Calculated properties

1. Al2InO6Y in R32: HSEsol (remark: doubtful: it includes the strain energy of another functional's geometry) energy relative to the composition-weighted average of YAlO3 and InAlO3 in their R-3c forms 15.45 meV atom⁻¹